{"compound": "gas-phase dissociative ionization e⁻ + SiBr(NMe2)2 → Si(NMe2)2 + Br⁺ + 2 e⁻", "method": "ωB97M-V//ωB97X-D3(BJ)", "remark": "not checked against measurements", "thermochemical threshold energy at 0 K [eV]": 13.77}
{"compound": "amorphous Al2O3 with 7.2 OH/nm²", "system": "reaction [C2H5O]* + Ru(EtCp)2 → EtCp* + [C2H5O]Ru(EtCp) (Ru(EtCp)2 = bis(ethylcyclopentadienyl)ruthenium) at a full inhibitor layer of ethanol (bound by EtOH + OH* → C2H5O* + H2O; 5.4 per nm²), less one molecule per cell,, in-plane cell area 1.11 nm²", "method": "rev-vdW-DF2//r2SCAN+rVV10", "remark": "not checked against measurements; a higher saddle may lie on the way; from a constrained structure, not a true saddle; one patch of a glass that a learned potential made; the products lie above the transition state; the slab has a lower form", "transition-state energy (relative to the separated reactants) [eV]": 3.50}
{"compound": "A-lanthanum oxide", "system": "C-on-O substitution (C_O), energetically preferred configuration in each charge state", "method": "hybrid DFT (HSE06)", "remark": "not checked against measurements", "transition level above valence band (-1/-2) [eV]": 3.64, "pressure coefficient of the transition level's height above the valence band (-1/-2) [meV/GPa]": 24, "pressure coefficient of the transition level's depth below the conduction band (-1/-2) [meV/GPa]": -19}
{"compound": "amorphous SiO2 with 4.1 OH/nm²", "system": "reaction O-H* + SiMe(NMe2)3 → O-SiMe(NMe2)2* + HNMe2 (SiMe(NMe2)3 = tris(dimethylamino)(methyl)silane), in-plane cell area 1.45 nm²", "method": "rev-vdW-DF2//r2SCAN+rVV10", "remark": "not checked against measurements; one patch of a glass that a learned potential made; the slab has a lower form", "reaction energy (from the separated reactants to the adsorbed products) [eV]": -1.39, "reaction energy (from the separated reactants to the separated products) [eV]": -1.20, "desorption energy of the gaseous product [eV]": 0.19}
{"compound": "OH on Ir(211)", "system": "slab cell with a surface area of 1.09 nm²", "method": "rev-vdW-DF2", "remark": "at best metastable in rev-vdW-DF2; lies above a mixture of thinner and denser layers in rev-vdW-DF2", "mean formation energy per adsorbate (7.3 per nm², against H2O(g) and H2(g)) [eV]": -0.31, "mean formation energy per adsorbate (9.1 per nm², against H2O(g) and H2(g)) [eV]": -0.27}
{"compound": "non-crystalline In–Ga–Zn oxide with [In]:[Ga]:[Zn] = 2:2:1", "system": "Ga atom (bonded to 4 O; 2.49 Å from the defect) at interstitial H (charge -1; as H on metal; nearest metals In at 1.7 Å, Ga at 2.5 Å, Ga at 2.6 Å, Zn at 3.2 Å and Ga at 3.3 Å)", "method": "DFT (r2SCAN)", "remark": "not checked against measurements; a learned potential made the glass; usually not the lowest form at this charge; includes a lasting rearrangement of the glass; without the cell's charged background, about 0.2 eV higher per unit of positive charge; with the core hole its sign may differ", "initial-state Ga 1s binding-energy shift (relative to its element's mean in the defect-free film) [eV]": -0.18, "initial-state Ga 1s binding-energy shift (relative to the same atom without the defect) [eV]": 0.02}
{"compound": "amine-functionalized monoclinic HfO2(001) bearing 3.8 bridging NH2 and 3.8 bridging OH groups per square nanometer", "system": "surface Hf atom (bonded to 6 O and N; 1.6 Å below the surface's top heavy atom; one of 4 alike)", "method": "PBEsol ΔSCF on r2SCAN+rVV10 geometries", "remark": "its lab check passed, but had no case like this; the surface is metastable, as it has a lower form; less sure for a transition metal in a compound", "core-level Hf 4f7/2 binding-energy shift (relative to the substrate's own line) [eV]": 0.02}
{"compound": "a-Si3N4 with 4.3 NH2/nm² and 4.3 NH/nm²", "system": "reaction N-H* + Ru(EtCp)2 → N-Ru(EtCp)* + EtCpH (Ru(EtCp)2 = bis(ethylcyclopentadienyl)ruthenium) at a full inhibitor layer of methanesulfonic acid (bound by MeSO3H + NH2* → CH3SO3* + NH3; 3.4 per nm²), 10 Pa gas pressure, 1.16 nm² cell", "method": "transition-state theory on r2SCAN+rVV10", "remark": "not checked against measurements; a higher saddle may lie on the way; its edge-sharing tetrahedra may be unusually reactive; one patch of a glass that a learned potential made; the slab has a lower form; with estimated vibrations", "Arrhenius activation energy of the reaction from the adsorbed state (250 °C) [eV]": 4.24, "log10 of the prefactor of the reaction from the adsorbed state in s⁻¹ (250 °C)": 12.9, "log10 of the rate constant of the reaction from the adsorbed state in s⁻¹ (250 °C)": -27.9, "log10 of the reverse rate constant in s⁻¹ (250 °C)": 6.5, "log10 of the reaction probability per collision (250 °C)": -39.8}
{"compound": "gaseous LiBr", "system": "name: lithium bromide", "method": "ωB97X-D3(BJ)", "Hirshfeld charge on the Li atom [e]": 0.55, "Hirshfeld charge on the Br atom [e]": -0.55}
{"compound": "layered hexagonal (held flat) Al0.67Sc0.33N with Ga on 16.7% of the cation sites", "system": "clamped to the wurtzite phase's (0001) plane at -2% biaxial strain, one quasi-random Al24Sc16Ga8N48 cell", "method": "DFT (PBEsol)", "remark": "not checked against measurements", "lattice constant a [Å]": 3.208, "lattice constant c [Å]": 4.671}
{"compound": "the gas-phase dissociative ionization e⁻ + Ru(chd)(CO)2 → Ru(CO)2 + chd⁺ + 2 e⁻", "system": "chd: 1,3-cyclohexadiene", "method": "PBE0-D3(BJ)//ωB97X-D3(BJ)", "remark": "not checked against measurements", "thermochemical threshold energy at 0 K [eV]": 10.54}
{"compound": "IGZO", "space_group": "No. 10", "system": "Mg–H complex (Mg_Zn–H_i), Ga and Zn ordered in rows, charge +1, atom: Zn with 5 O at 1.93 to 2.26 Å, 2.2 Å from the defect", "method": "r2SCAN ΔSCF", "remark": "such values missed their lab check, which had only other elements", "core-level Zn 2p binding-energy shift (relative to the perfect crystal) [eV]": 0.70, "initial-state part of the Zn 2p shift (relative to the perfect crystal) [eV]": 0.69, "final-state (screening) part of the Zn 2p shift (relative to the perfect crystal) [eV]": 0.01}
{"compound": "HfZrO4", "space_group": "P21", "system": "S on O's site, an ordered alloy, on the 2a site with 2 Zr + 1 Hf + 1 O neighbours at a mean 2.21 Å", "method": "DD-RSH-CAM", "remark": "a charge may not be stable", "transition level above valence band (-1/-2) [eV]": 6.08, "transition level below conduction band (-1/-2) [eV]": 0.66}
{"compound": "the aqueous cleavage of the Si-Br bond of SiH3-Br by OH⁻", "system": "3 further explicit waters, etchant at 1 mol/L, direct path with no adduct", "method": "r2SCAN-D4/SMD//B3LYP-D4", "remark": "this method missed its lab check", "Gibbs energy of the reactant complex relative to the separated reactants (25 °C) [kJ/mol]": 29.1, "Gibbs energy of the product complex relative to the separated reactants (25 °C) [kJ/mol]": -105.9}
{"compound": "AlH3(N(CH3)3) on the Al-terminated Al3Ta(110) surface", "method": "rev-vdW-DF2", "shortest bond from adsorbate Al to surface Al [Å]": 2.68, "shortest bond from adsorbate Al to surface Ta [Å]": 2.71, "shortest bond from adsorbate H to surface Al [Å]": 1.70, "Al-N bond length within the adsorbate [Å]": 2.11, "C-N bond length within the adsorbate [Å]": 1.49, "longest Al-H bond length within the adsorbate [Å]": 2.02}
{"compound": "hydroxylated monoclinic ZrO2(-111), with 4.5 bridging OH per nm²", "system": "etch step *Zr + *OH + HCl(g) → *Zr-Cl + H2O(g) (HCl turning OH into H2O), 1.33 nm² cell", "method": "rev-vdW-DF2//r2SCAN+rVV10", "remark": "not checked against measurements", "reaction energy (from the separated reactants to the separated products) [eV]": -0.47, "reaction energy (from the separated reactants to the separated products, at the best site found) [eV]": -0.57, "reaction energy (from the separated reactants to the adsorbed products, before desorption) [eV]": -1.59, "desorption energy of the gaseous product [eV]": 1.12}